{"compound": "Si", "space_group": "Fd-3m", "system": "cleavage through a sheet of C on Si sites in the (111) plane, 1.95 C per nm² or 1 per 4 primitive cells of the plane, neutral cell, cut between atomic planes 2.36 Å apart", "method": "HSE06 on r2SCAN geometries", "remark": "not checked against measurements; may depend on the slab's thickness; less certain, as the guest may lift the face's reconstruction", "change in the relaxed work of separation per C atom (its segregation energy from the crystal to the new surface, negative if it embrittles) [eV]": -0.50, "relative change in the relaxed work of separation (from the pure crystal's) [%]": -5.1, "relaxed work of separation (both faces together) [J/m²]": 2.90}